Computed values

Task: estimate the linear response in r2SCAN result for ScZrTc4 (space group F-43m, #216).
Answer: total EPC strength 1.70

Task: estimate the linear response in PBEsol result for La4Yb (space group R-3m, #166).
Answer: total EPC strength 1.83

Task: estimate the linear response in PBEsol result for AcCuO3 (space group Pm-3m, #221).
Answer: total EPC strength 0.27

Q: What does linear response in PBEsol give for Ni2In3 (space group P-3m1, #164)?
A: The total EPC strength is 0.16.

Q: What does linear response in PBEsol give for Ag2Cd (space group Cmcm, #63)?
A: The total EPC strength is 0.22.

Q: What does linear response in PBEsol give for Be4Al3B4 (space group I4/mmm)?
A: The total EPC strength is 0.42.

Q: What does linear response in PBEsol give for Au2Bi (space group Fd-3m, #227)?
A: The total EPC strength is 0.49.

Q: What does linear response in PBEsol give for 1T-RhTe2?
A: The total EPC strength is 0.70.

Q: What does linear response in PBEsol give for BaSrSn2P2 (space group P4mm, #99)?
A: The total EPC strength is 0.56.

Task: estimate the linear response in PBEsol result for Sr2GaGe (space group Amm2).
Answer: total EPC strength 0.27

Task: estimate the linear response in r2SCAN result for Ti3ON2 (space group Immm, #71).
Answer: total EPC strength 1.04

Task: estimate the linear response in PBEsol result for LiSc2Al (space group Fm-3m, #225).
Answer: total EPC strength 0.20